| crystal | symmetry | system | method | remark | result |
|---|---|---|---|---|---|
| Zr2AgAl | P4/mmm, No. 123 | uniaxially strained by +0.5% along [110] | MS-B86bl | doubtful: the average over energy may be far from the value at the Fermi level itself, and can even change the other way | density of states within about 0.2 eV of the Fermi level 0.803 states/eV per atom |
| HfTiNbZn | P4mm, No. 99 | - | HSE | - | density of states within about 0.2 eV of the Fermi level 0.942 states/eV per atom; mean Fermi velocity 3.727 10⁵ m/s |
| Co2Pt2IrAl | P4mm, No. 99 | - | LDA | - | density of states within about 0.2 eV of the Fermi level 1.170 states/eV per atom; spin polarisation near the Fermi level -44.83 %; largest spin moment on one atom 1.843 μB |
| Rh | P63/mmc | - | r2SCAN+rVV10 | doubtful | density of states within about 0.2 eV of the Fermi level 1.403 states/eV per atom |
| Sc2Te | I4/mmm, No. 139 | +3% biaxial (001) strain at constant perpendicular cell length | GGA-PBEsol | - | density of states within about 0.2 eV of the Fermi level 1.056 states/eV per atom; energy relative to the unstrained cell 19.90 meV/atom; mean in-plane stress, positive in tension 4.444 GPa |
| LaTiN2 | P4/mmm | on the lattice of LaMoN2 | vdW-DF-C09 | - | density of states within about 0.2 eV of the Fermi level 0.502 states/eV per atom; mean Fermi velocity 2.756 10⁵ m/s |
| MgGa2Ge2 | I4/mmm | - | GGA-PBEsol | - | density of states within about 0.2 eV of the Fermi level 0.351 states/eV per atom; elastic constant C11 68.00 GPa; elastic constant C12 71.80 GPa; elastic constant C13 39.51 GPa; elastic constant C33 108.1 GPa; elastic constant C44 5.49 GPa |
| Rh7Ga | Fm-3m, No. 225 | uniaxially strained by +2.4% along [001] | GGA-PBEsol | - | density of states within about 0.2 eV of the Fermi level 1.056 states/eV per atom; energy relative to the unstrained cell 6.517 meV/atom; uniaxial stress, positive in tension 6.292 GPa |
| HfTi3C2N2 | I4/mmm, No. 139 | - | HSE | - | density of states within about 0.2 eV of the Fermi level 0.248 states/eV per atom |
| RuB | P-6m2 | - | HSE | - | density of states within about 0.2 eV of the Fermi level 0.184 states/eV per atom; mean Fermi velocity 9.623 10⁵ m/s |
| molybdenum mononitride | P63/mmc, No. 194 | - | r2SCAN+D3(BJ) | - | density of states within about 0.2 eV of the Fermi level 0.350 states/eV per atom |
| TaPd5 | Cmmm, No. 65 | - | GGA-PBEsol | - | density of states within about 0.2 eV of the Fermi level 0.523 states/eV per atom |
| ε1-copper germanide | - | uniaxially strained by -1.5% along [001] | r2SCAN+D3(BJ)-ATM | - | density of states within about 0.2 eV of the Fermi level 0.253 states/eV per atom; energy relative to the unstrained cell 0.827 meV/atom; uniaxial stress, positive in tension -1.684 GPa |
| copper(I) fluoride | I4/mmm, No. 139 | - | v2-sregTM | - | density of states within about 0.2 eV of the Fermi level 0.492 states/eV per atom; mean Fermi velocity 2.041 10⁵ m/s; spin polarisation near the Fermi level -62.04 %; largest spin moment on one atom 0.092 μB |
| HgNi | Pm-3m, No. 221 | -2.25% biaxial (001) strain at constant perpendicular cell length | TPSS | - | density of states within about 0.2 eV of the Fermi level 0.566 states/eV per atom; mean Fermi velocity 5.854 10⁵ m/s |
| YZn2Ga | Amm2, No. 38 | - | GGA-PBEsol | - | density of states within about 0.2 eV of the Fermi level 0.340 states/eV per atom; shear modulus (Hill average) 54.35 GPa; Young's modulus (Hill average) 134.3 GPa; Poisson's ratio (Hill average) 0.236; longitudinal speed of sound in a polycrystal 4.817 km/s; transverse speed of sound in a polycrystal 2.831 km/s |